Computed values

formula & space group & method & result \\
\hline
Nb2FePd & P4/mmm & r2SCAN meta-GGA & average net Bader charge per Nb atom 0.79 e; average net Bader charge per Fe atom -0.68 e; average net Bader charge per Pd atom -0.91 e \\
CoGe2La5 & Pbam & r2SCAN meta-GGA & average net Bader charge per La atom 1.10 e; average net Bader charge per Co atom -1.72 e; average net Bader charge per Ge atom -1.89 e \\